Calculated properties

We ran DFT (PBE) on LuNi3Ge2 (P6/mmm) and found that its V/N is 15 Å³ per atom.

When TaFe3B2 (P6/mmm, no. 191) (non-spin-polarized) is calculated with DFT (PBE), the density ρ is 10.25 g/cm³, the cohesive energy per atom is 6.26 eV/atom and the total density of states (TDOS) at E_F is 1.00 per eV per atom.

We ran DFT (PBE) on BaPt3Al2 (P6/mmm, no. 191) and found that its formation enthalpy is -1.0 eV/atom.

We ran DFT (r2SCAN) on Ir9Si (P4/m, no. 83) and found that its V/N is 14 Å³ per atom.

We ran r2SCAN+U on Rb2KFeF6 (P2_1/c, no. 14) (remark: the magnetic order is undecided) and found that its total magnetic moment per atom is 0.5 Bohr magnetons per atom.

We ran DFT (PBE) on SrSiB2O6 (C2/c, no. 15) and found that its density ρ is 4.35 g/cm³, its energy above the convex hull of competing phases is 310 meV per atom and its cohesive energy per atom is 6.18 eV/atom.

We ran hybrid DFT (HSE06) on ordered Ba0.75Sr0.25O (I4/mmm, no. 139) and found that its theoretical E_g is 3.5 eV.

When Sc4SnS3 (P-6m2, no. 187) is calculated with DFT (PBE), the total magnetic moment per atom is 0.0 Bohr magnetons per atom.

We ran r2SCAN linear response, mean field on KFeS2 (P2_1/c, no. 14) (transition: Néel) and found that its molecular-field Néel point from a linear-response calculation is 1776 K.

We ran hybrid DFT (HSE06) on NaMnPd2O6 (C2/m, no. 12) and found that its formation enthalpy is -1.0 eV/atom.

When TmMn6Fe6 (Cm, no. 8) is calculated with DFT (r2SCAN), the V/N is 14 Å³ per atom.

We ran DFT (r2SCAN) on K2PoO3 (P6_3, no. 173) and found that its density ρ is 4.61 g/cm³, its energy above the convex hull of competing phases is 51 meV per atom and its cohesive energy per atom is 3.51 eV/atom.

When AgAuBr4 (I4/mcm) is calculated with hybrid DFT (HSE06), the theoretical direct gap E_g^dir is 1.41 eV.

We ran PBEsol+DMFT at 600 K with U = 5.6 eV, paramagnetic on AlCrSbO6 (P4_2nm, no. 102) (u: 5.6, double counting: following, kelvin: 600) and found that its DMFT gap in the paramagnetic phase is 0.0 eV, its largest persistent on-site moment along one axis in the paramagnetic DMFT solution is 2.0 μ_B and its largest DMFT instantaneous on-site magnetic moment (z component) is 2.33 μ_B.

We ran DFT (PBE) on CdAuI3 (R3) and found that its formation enthalpy is -0.4 eV/atom.

We ran PBE+U on MnTeO4 (P21/c) and found that its V/N is 12 Å³ per atom.

We ran DFT (r2SCAN) on KNpO4 (P4/nmm, no. 129) and found that its formation enthalpy is -2.5 eV/atom.

We ran r2SCAN+U on Mn2TeO6 (R3, no. 146) and found that its density ρ is 5.10 g/cm³ and its energy above the convex hull of competing phases is 44 meV per atom. In the lab, Mn2TeO6 (trirutile, P42/mnm) shows a density of 5.72 g/cm³ (powder, X-ray density).

We ran hybrid DFT (HSE06) on AlTaO4 (I41md) and found that its total magnetic moment per atom is 0.0 Bohr magnetons per atom.

We ran DFT (r2SCAN) on La2Y4O9 (C2/m) and found that its density ρ is 5.81 g/cm³, its energy above the convex hull of competing phases is 33 meV per atom and its cohesive energy per atom is 7.10 eV/atom.

When Sc3Al6Si2 (C2/m, no. 12) is calculated with DFT (PBE), the V/N is 17 Å³ per atom.

We ran PBEsol+DMFT at 600 K with a fixed double counting on Mn2NiAl (Pmma) (double counting: fixed, kelvin: 600) and found that its proportion of states on the magnetic ions at the poorer edge of the DMFT band gap, defined as 0 if the gap is absent or set by a broad band is 0.0 %.

When Sc2Zr3Co13 (P3m1, no. 156) is calculated with DFT (LDA), the density ρ is 8.51 g/cm³ and the total density of states (TDOS) at E_F is 1.40 per eV per atom.

When AuInSn (F-43m, no. 216) is calculated with DFT (r2SCAN), the V/N is 24 Å³ per atom.